First-principles data

With transition-state theory on RPBE//r²SCAN+rVV10, we obtain for the reaction OH* + AcOH → OAc* + H2O (surface group's replacement) on α-cristobalite SiO2(101) surface with 4.9 single silanol groups/nm² (1.63 nm² supercell) (remark: not checked against measurements) a log10 of the first-order rate constant in s⁻¹ for barrier crossing from the adsorbed state at 300 °C of -0.7 and a log10 of the first-order rate constant in s⁻¹ for barrier crossing from the adsorbed state at 400 °C of 1.2.
With transition-state theory on RPBE//r²SCAN+rVV10, we obtain for the reaction PH2* + H* → PH* + H2(g) (elimination from an adsorbed fragment; the group's H leaves with the other site's H) at neighbouring atoms of two dimers in one row (Ge-PH2 and Ge-H) on H/Ge(001)-(2×1), H-covered everywhere but the reaction site (2.56 nm² surface cell) (remark: not checked against measurements; a spin crossing wasn't calculated) a log₁₀ of the first-order rate constant for barrier crossing at 300 °C, in s⁻¹ of -1.5, a log₁₀ of the first-order rate constant for barrier crossing at 400 °C, in s⁻¹ of 0.9 and a log₁₀ of the first-order rate constant for barrier crossing at 500 °C, in s⁻¹ of 2.8.
With transition-state theory on r²SCAN+rVV10, we obtain for the reaction O-H* + O-Mg(OH)* → (O)2Mg* + H2O (condensation; following O-H* + MgCp2 → O-Mg(C5H5)* + CpH and then O-Mg(C5H5)* + H2O → O-Mg(OH)* + CpH; the grafted Mg is bonded to two O and one OH of the surface) on (-111) surface of monoclinic HfO2, hydroxylated with 2.3 terminal and 2.3 bridging OH per nm² (1.31 nm² supercell) (remark: not checked against measurements; the products lie above the transition state) a base-10 logarithm of the rate constant in s⁻¹ for crossing the activation barrier at 100 °C of -4.8, a base-10 logarithm of the rate constant in s⁻¹ for crossing the activation barrier at 200 °C of -0.9, a base-10 logarithm of the rate constant in s⁻¹ for crossing the activation barrier at 300 °C of 1.7 and a base-10 logarithm of the rate constant in s⁻¹ for crossing the activation barrier at 400 °C of 3.4.
Calculations on the reaction N-Zr(NEtMe)3* + NH3 → N-Zr(NH2)(NEtMe)2* + HNEtMe (co-reactant's ligand exchange; following N-H* + Zr(NEtMe)4 → N-Zr(NEtMe)3* + HNEtMe; the grafted Zr is bonded to one NH and one NH2 of the surface) on β-Si3N4(0001) surface with 6.0 NH2/nm² and 6.0 NH/nm² (1.50 nm² surface cell) with transition-state theory on ωB97M-V//r²SCAN+rVV10 (remark: r2SCAN+rVV10 missed its lab check on barriers) yield a log₁₀ of the first-order rate constant for reaction from the adsorbed state, in s⁻¹, at 300 °C of 4.9 and a log₁₀ of the first-order rate constant for reaction from the adsorbed state, in s⁻¹, at 400 °C of 6.1.
Calculations on the reaction SbH* → Sb* + H* (decomposition of an adsorbed fragment; the group's H moves to a surface Ge atom that is bonded to its site) bridging neighbouring atoms of two dimers in one row (Ge and Ge) on Si(001)-2×1 topped by a layer of Ge and otherwise clean (2.36 nm² supercell) with transition-state theory on rev-vdW-DF2//r²SCAN+rVV10 (remark: r2SCAN+rVV10 missed its lab check on barriers; a state with two lone dangling bonds may have a lower, spin-polarized form) yield a base-10 logarithm of the rate constant in s⁻¹ for crossing the activation barrier at 400 °C of 9.7, a base-10 logarithm of the rate constant in s⁻¹ for crossing the activation barrier at 600 °C of 10.4, a base-10 logarithm of the rate constant in s⁻¹ for crossing the activation barrier at 800 °C of 10.8 and a base-10 logarithm of the rate constant in s⁻¹ for crossing the activation barrier at 1000 °C of 11.2.
With transition-state theory on rev-vdW-DF2//r²SCAN+rVV10, we obtain for the reaction Sb(CH3)3(g) → Sb(CH3)2* + CH3* (dissociative adsorption) at the two atoms of one dimer (bare Si and bare Si) on otherwise saturated H/Si(001)-(2×1) surface (2.36 nm² supercell) (remark: r2SCAN+rVV10 missed its lab check on barriers) a log10 of the first-order rate constant in s⁻¹ for barrier crossing from the adsorbed state at 800 °C of 6.5 and a log10 of the first-order rate constant in s⁻¹ for barrier crossing from the adsorbed state at 1000 °C of 7.5.
Calculations on the reaction Ga(C2H5)3(g) → Ga(C2H5)2* + C2H5* (dissociative adsorption) at two atoms of one trimer (bare As and bare As) on clean GaAs(111)B-2×2 (1.66 nm² cell) with transition-state theory on HSE06-D3(BJ)//r²SCAN+rVV10 (remark: r2SCAN+rVV10 missed its lab check on barriers) yield a log₁₀ of the first-order rate constant for reaction from the adsorbed state, in s⁻¹, at 400 °C of 1.7, a log₁₀ of the first-order rate constant for reaction from the adsorbed state, in s⁻¹, at 550 °C of 3.7 and a log₁₀ of the first-order rate constant for reaction from the adsorbed state, in s⁻¹, at 700 °C of 5.0.
Calculations on the reaction O-H* + AlMe3 → O-AlMe2* + CH4 (first ligand exchange) on hydroxylated w-ZnO(10-10) (3.0 terminal OH, 3.0 bridging OH and 3.0 H2O per nm²) (1.34 nm² surface cell) with transition-state theory on r²SCAN+rVV10 (remark: this method missed its lab check on barriers) yield a log₁₀ of the first-order rate constant for reaction from the adsorbed state, in s⁻¹, at 100 °C of 7.1, a log₁₀ of the first-order rate constant for reaction from the adsorbed state, in s⁻¹, at 200 °C of 8.4, a log₁₀ of the first-order rate constant for reaction from the adsorbed state, in s⁻¹, at 300 °C of 9.3 and a log₁₀ of the first-order rate constant for reaction from the adsorbed state, in s⁻¹, at 400 °C of 9.9.